Computed values

[PBE+D3(BJ)] Pt4S4Se3Te in P3m1: enthalpy of formation = 0.04 eV per atom
[PW91] AgAlO₈Pt₃ in R3m: enthalpy of formation = -0.82 eV per atom
[PBEsol] K2PbSnF6 in P4/mmm: enthalpy of formation = -2.39 eV per atom
[PBE+U] Ag8VO6 in P63cm: enthalpy of formation = -0.69 eV per atom
[PBEsol] CdPbSSe in P3m1 (remark: doubtful: it includes the strain energy of another functional's geometry): enthalpy of formation = -0.41 eV per atom
[SevenNet-0 (machine-learned potential)] LaLiO₉SrTi₃ in P3m1: enthalpy of formation = -3.10 eV per atom
[MACE-MPA-0 (machine-learned potential)] LaNbO₆Pb₂ in Pmm2: enthalpy of formation = -2.32 eV per atom
[PBEsol] AgCd₂FeO₄ in P2/m: enthalpy of formation = -0.80 eV per atom
[PBE] ordered Ge₀.₅Sn₀.₅TiC in P3m1: enthalpy of formation = 0.21 eV per atom
[PBE+U] F₇FeLi₂V in Imm2: enthalpy of formation = -2.99 eV per atom
[LDA] ordered RuGe₀.₂₅Si₀.₇₅ in R3 (remark: doubtful: it includes the strain energy of another functional's geometry): enthalpy of formation = -0.55 eV per atom
[PBE] O₈P₂Zn₃ in C2/c: enthalpy of formation = -1.93 eV per atom; vs experiment: O8P2Zn3 (phase not stated): formation enthalpy -2892 kJ/mol (298 K)
[PBE+U] Cr₃Na₂NiO₈ in R3̄m: enthalpy of formation = -1.91 eV per atom
[PBE] ordered Ga₀.₂Sc₀.₈N in R3̄m (remark: doubtful: it includes the strain energy of another functional's geometry): enthalpy of formation = -1.52 eV per atom
[PBE] Sr2TiHfO6 in P4mm (remark: doubtful: it includes the strain energy of another functional's geometry): enthalpy of formation = -3.25 eV per atom
[PBE+U] Ba3LaNiO6 in R-3c: enthalpy of formation = -2.72 eV per atom
[PET-OMat-S (machine-learned potential)] N₆NbTa₅ in Cm: enthalpy of formation = -1.17 eV per atom
[SevenNet-0 (machine-learned potential)] Mg₃O₇Zr₂ in Cmc2₁: enthalpy of formation = -2.95 eV per atom
[MACE-MPA-0 (machine-learned potential)] yttrium monoaluminate (YAlO₃) in C2/m: enthalpy of formation = -3.27 eV per atom; vs experiment: YAlO3 (perovskite, Pnma): formation enthalpy -1813.4 kJ/mol (298 K)
[SevenNet-0 (machine-learned potential)] stannite Cu2MnSnS4 in I-42m: enthalpy of formation = -0.43 eV per atom
[vdW-DF-cx] copper(I) aluminate (CuAlO₂) in P4/mmm: enthalpy of formation = -1.43 eV per atom
[PET-MAD-S 1.6 (machine-learned potential)] GeSiTi in Fdd2: enthalpy of formation = -0.44 eV per atom
[PBEsol] TiSi5N8 in I-4: enthalpy of formation = -1.16 eV per atom
[PBE] Ge₄HfNi₆Si₂ in P6/mmm: enthalpy of formation = -0.44 eV per atom